Task: estimate the r2SCAN result for a Zn dopant on a Ni site (site 1 of 3) in intermetallic Fe4PtNi3 [P4/mmm, #123] (1 out of 12).
Answer: cell length a 3.625 Å, lattice constant c 7.289 Å, ⟨dNN⟩ (dopant site, 12-fold coordination) 2.563 Å and relative change in volume per atom 0.764 %

Q: What does r2SCAN give for a Se dopant on a S site in Cd4HgSTe4 [R3m, #160] (1 out of 4)?
A: The cell length a is 4.556 Å, the lattice constant c is 55.72 Å, the ⟨dNN⟩ (dopant site, 4-fold coordination) is 2.743 Å and the relative change in volume per atom is 0.577 %.

Q: What does r2SCAN give for a Sb dopant on a Ge site (3-fold site) in ZrGe2N4 [R3m, #160] (1 out of 8)?
A: The cell length a is 6.063 Å, the lattice constant c is 15.48 Å, the ⟨dNN⟩ (dopant site, 3-fold coordination) is 2.043 Å and the relative change in volume per atom is 3.021 %.

Q: What does r2SCAN give for intermetallic RuCo5Al6 [Cmmm, #65]?
A: The cell length a is 4.034 Å, the b-axis length is 12.11 Å and the lattice constant c is 5.714 Å.